Simulation summary

## non-crystalline InGaZnO$_{4}$ formed by cooling at 3 kelvin per picosecond, O atom (bonded to 1 Ga and 3 Zn; 3.35 Å from the defect) at an O vacancy (charge +2; the missing O was bonded to 2 In and 1 Zn; nearest metals In at 2.2 Å, Zn at 2.5 Å, Ga at 2.9 Å, In at 3.4 Å and Zn at 3.5 Å)
HSE06 on r²SCAN geometries results
remark: such values missed their lab check; a learned potential made the glass
¹⁷O quadrupolar coupling constant C_Q: 2.98 MHz